Simulation summary

With ωB97M-V//ωB97X-D3(BJ), we obtain for gaseous Co(NHSi(NH2)3)Cp (remark: a ground state's spin is unsure) a multiplicity of the electronic ground state of 4.
Calculations on gaseous Ru(SiH3)Cl3 with ωB97M-V//ωB97X-D3(BJ) (remark: a species has a lower, rearranged form) yield a multiplicity of the electronic ground state of 3.
Calculations on gaseous PdOBr (name: bromooxopalladium) with ωB97M-V//ωB97X-D3(BJ) yield a 2S+1 (ground state) of 4.
Calculations on gaseous HfCl⁻ (anion of: hafnium monochloride) with ωB97M-V//ωB97X-D3(BJ) yield a 2S+1 (ground state) of 3.
Calculations on gaseous Fe(iPr-amd)3 (iPr-amd: N,N'-diisopropylacetamidinato) with ωB97M-V//PBE0-D3(BJ) (remark: a ground state's spin is unsure) yield a ground-state 2S+1 of 6.
Calculations on gaseous Re(OMe) (name: methoxorhenium) with ωB97M-V//ωB97X-D3(BJ) yield a 2S+1 (ground state) of 5.
Calculations on gaseous P(NMe2)2⁻ (anion of: bis(dimethylamido)phosphorus) with ωB97M-V//ωB97X-D3(BJ) yield a 2S+1 (ground state) of 1.
With ωB97M-V//ωB97X-D3(BJ), we obtain for gaseous B(PH3) (name: (phosphine)boron) (remark: a ground state's spin is unsure) a 2S+1 (ground state) of 2.
Calculations on gaseous MoBr(CO)3 (name: bromotricarbonylmolybdenum) with ωB97M-V//ωB97X-D3(BJ) yield a 2S+1 (ground state) of 2.
Calculations on gaseous Co(C2H4) (name: (ethylene)cobalt) with ωB97M-V//ωB97X-D3(BJ) (remark: a ground state's spin is unsure; spin-contaminated) yield a 2S+1 (ground state) of 2.
Calculations on gaseous RuH(CO)3⁻ (anion of: tricarbonylhydridoruthenium) with ωB97M-V//ωB97X-D3(BJ) yield a 2S+1 (ground state) of 1.
Calculations on gaseous Rh(NH2)(OAc)2⁻ (rearranged, anion of: bis(acetato)(amido)rhodium) with ωB97M-V//ωB97X-D3(BJ) yield a 2S+1 (ground state) of 2.
With ωB97M-V//ωB97X-D3(BJ), we obtain for gaseous TaCl3 (name: tantalum trichloride) (remark: a ground state's spin is unsure; spin-contaminated) a 2S+1 (ground state) of 1.
Calculations on gaseous ReBr4 (name: rhenium tetrabromide) with ωB97M-V//ωB97X-D3(BJ) yield a 2S+1 (ground state) of 4.
Calculations on gaseous Zn(tBu)⁺ (cation of: (tert-butyl)zinc) with ωB97M-V//ωB97X-D3(BJ) yield a 2S+1 (ground state) of 1.
Calculations on gaseous PdCl⁺ (cation of: palladium monochloride) with ωB97M-V//ωB97X-D3(BJ) yield a 2S+1 (ground state) of 3.
With ωB97M-V//ωB97X-D3(BJ), we obtain for gaseous Al(OiPr) (name: isopropoxoaluminium) a 2S+1 (ground state) of 1.
Calculations on gaseous MnCl⁻ (anion of: manganese monochloride) with ωB97M-V//ωB97X-D3(BJ) yield a 2S+1 (ground state) of 6.
With ωB97M-V//PBE0-D3(BJ), we obtain for gaseous Ru(acac)2 (acac: acetylacetonato) a ground-state 2S+1 of 3.
Calculations on gaseous Rh(OH) (name: hydroxorhodium) with ωB97M-V//ωB97X-D3(BJ) yield a 2S+1 (ground state) of 3.
Calculations on gaseous MoCp(OH)2 (name: (cyclopentadienyl)dihydroxomolybdenum) with ωB97M-V//ωB97X-D3(BJ) (remark: a ground state's spin is unsure) yield a 2S+1 (ground state) of 2.
With ωB97M-V//ωB97X-D3(BJ), we obtain for gaseous WOF⁺ (cation of: fluorooxotungsten) a 2S+1 (ground state) of 3.
With ωB97M-V//ωB97X-D3(BJ), we obtain for gaseous Zr(NMe2)2(OH)⁻ (anion of: bis(dimethylamido)(hydroxo)zirconium) a 2S+1 (ground state) of 1.
Calculations on gaseous Mo(N(SiH3)2)(N(CH3)2)3 with ωB97M-V//ωB97X-D3(BJ) yield a multiplicity of the electronic ground state of 1.